First-principles data

PET-OMat-S (machine-learned potential) gives Cd$_4$MgBeSe$_5$Te (Cm, no. 8) a formation energy per atom of -0.66 eV atom⁻¹.

rev-vdW-DF2 predicts that Li$_4$AgAu$_3$S$_4$ (lithium silver gold sulfide) (C2/m, no. 12) has a hole effective mass m$_h$* harmonically averaged over directions of 0.413 m0.

PET-OMat-S (machine-learned potential) gives CuZn2Ga (P63/mmc) a softest optical mode frequency at q = 0 (negative if unstable) of 38.93 cm-1.

MS-PBEl gives Ag2Cu2TiSe4 (I-42m) a hole effective mass m$_h$* harmonically averaged over directions of 0.861 m0.

HSE06 gives lutetium(III) fluoride (P-3m1, no. 164) a computed VBM–CBM gap of 9.41 eV.

r2SCAN predicts that CaSn$_4$Se$_3$S$_2$ (Cm, no. 8) has a softest optical mode frequency at q = 0 (negative if unstable) of -106.2 cm-1.

AM05 gives Sc2Co3Al (R-3m) a formation energy per atom of -0.42 eV atom⁻¹.

PBEsol gives GaAl4PAs4 (Imm2) a formation energy per atom of -0.43 eV atom⁻¹.

r2SCAN gives Ag$_3$NbS$_2$TeSe (Cm, no. 8) (remark: doubtful) a conduction-band effective mass of 1.19 m0.

HSE12 predicts that CdHg$_5$Te$_6$ (cadmium mercury telluride) (P3m1, no. 156) (+1.6% uniaxial strain along [0001], other dimensions held) has a computed direct band gap of 0.263 eV.

SCAN predicts that PdCuZnAl intermetallic (P4mm, no. 99) has a density of states within about 0.2 eV of the Fermi energy of 0.267 states/eV per atom and a mean carrier speed at the Fermi energy of 10.20 10⁵ m/s.

WC predicts that Ta$_2$Ru intermetallic (P4/mmm, no. 123) has a density of states within about 0.2 eV of the Fermi energy of 0.835 states/eV per atom and an energy relative to the I4/mmm phase of 18.25 meV/atom.